First-principles data

Compound & Space group & System & Functional & Remark & EA [eV] \\
\hline
CsAgSnCl6 & P312 & (11-20) surface, 13.6 Å film & LDA & - & 5.0 \\
Na3TaS4 & I-42m & (100) surface, 6.2 Å film & HISS & - & 2.4 \\
CeCoGeH & P4/nmm & (100) surface, 9.9 Å film & r2SCAN & - & 3.3 \\
In₂GaNSb₂(112̄0) surface & P3m1, #156 & 4.1 Å slab & sX-LDA & doubtful: this k-mesh is coarse for a metal & 3.9 \\
Na₃BrI₂(010) surface & Immm, #71 & 9.4 Å slab & HSEsol & - & 2.0 \\
Cd₅S₃SeTe(010) surface & Imm2, #44 & 6.4 Å slab & BEEF-vdW & - & 4.4 \\
CdHg₂Zn₂Se₅(100) surface & Imm2, #44 & 8.3 Å slab & HSE06 & - & 4.2 \\
LaCuS₂(112̄0) surface & P3m1, #156 & 8.1 Å slab & TASK & - & 1.4 \\
AcPtI & - & bromine incorporated on the iodine sublattice in a sheet, 5.56% Br-doped & PBEsol & - & 4.0 \\
MgCdHgS3 & - & (010) film, about 8 Å thick ({100} on the underlying tetragonal axes) & WC & - & 4.0 \\
NdAlH₆(112̄0) surface & R3̄m, #166 & 15.7 Å slab & v2-sregTM & doubtful & 4.2 \\
YNbN₂(100) surface & Pnma, #62 & 5.6 Å slab & HSE06 & doubtful: this k-mesh is coarse for a metal & 3.5 \\
Ga₅As₄Sb(100) surface & I4̄m2, #119 & 8.1 Å slab & HSE06 & - & 3.7 \\
InAlAsSb & Pmn21 & (110) surface, 7.5 Å film & HSE06 & - & 3.6 \\
InGaS₂ & Cm, #8 & two-dimensional (2D) nanosheet, 1 ML & LDA & doubtful & 3.8 \\
LiBaP(112̄0) surface & P6̄m2, #187 & 13.1 Å slab & WC & - & 1.5 \\
Tl₂S₂Te(110) surface & Cmc2₁, #36 & 17.8 Å slab & HSE06 & - & 3.3 \\
AgP3O8 & C2/m & (110) surface, 8.2 Å film & r2SCAN & - & 2.8 \\
LaOH(110) surface & F4̄3m, #216 & 11.9 Å slab & HSE06 & - & 0.8 \\
TlHfS₂F(100) surface & P2₁/m, #11 & 15.0 Å slab & PBEsol & - & 4.8 \\
FrTlCl₃ & - & (110) slab, around 8 angstroms thick, outermost chlorine swapped out for bromine & HSE06 & - & 4.4 \\
FrLiMgTe₂(100) surface & I4̄m2, #119 & 11.5 Å slab & PBEsol & doubtful: the cells may differ in a second way, such as a distortion that only some of them made, so their differences needn't come from the stated change & 2.9 \\
RbKSb₂S₄(100) surface & C2, #5 & 19.0 Å slab & PBEsol & - & 3.2 \\
yttrium bromide & - & neutral bromine-on-yttrium antisite in a sheet, periodic cell with 32 atoms & LDA & - & 6.6 \\